## (101)-oriented α-cristobalite SiO2 with a single-silanol surface concentration of 4.9 × 10¹⁴ cm⁻², surface O atom (bonded to Si, and to Ga of the adsorbate; 0.3 Å below the adsorbate-free surface's top heavy atom) beside the adsorbed product of the step O-GaMe2* + H2O → O-GaMe(OH)* + CH4 (earlier: GaMe3 binds at O-H and loses Me as CH4), coverage 0.61 per nm²
r²SCAN+rVV10 results
remark: the product may have lower forms
d(O–Si): 1.59 angstrom
surface–adsorbate O–Ga bond length: 1.81 angstrom